bare C54-TiSi2(001), surface Ti atom (bonded to H and 8 Si, and to Si of the adsorbate; 0.1 Å below the adsorbate-free surface's top heavy atom) beside intact adsorbed SiH2(NHtBu)2, coverage 0.64 per nm² | PBEsol ΔSCF on r2SCAN+rVV10 geometries (remark: its lab check passed, but had no case like this; the thin slab distorts; the surface is metastable, as it has a lower form; at best metastable, as a reacted form is lower) | Ti 2p3/2 BE shift from the substrate signal 0.38 eV
hydroxylated anatase TiO2(001) surface (4.7 terminal OH/nm²), Ti atom (in HI2OTi; bonded to O and 2 I, and to 2 O of the surface) of the adsorbed product of the step O-TiI3* + H2O → O-TiI2(OH)* + HI (earlier: TiI4 binds at O-H and loses I as HI), coverage 0.78 per nm² | HSE06 ΔSCF on r2SCAN+rVV10 geometries (remark: not checked against measurements; the real surface's full reconstruction is left out; the product may have lower forms; less sure for a transition metal in a compound) | core-level Ti 2p3/2 binding-energy shift (relative to Ti bonded to 4 I in gaseous titanium tetraiodide) -0.28 eV
clean (100) surface of TiN, surface Ti atom (bonded to 5 N, and to C of the adsorbate; 0.1 Å below the adsorbate-free surface's top heavy atom; one of 4 alike) beside intact adsorbed CoCp(CO)2, coverage 0.86 per nm² | RPBE ΔSCF on r2SCAN+rVV10 geometries (remark: its lab check passed, but had no case like this; partly dissociated, with a bond stretched by over 18%) | Ti 2p3/2 BE shift from the substrate signal 0.14 eV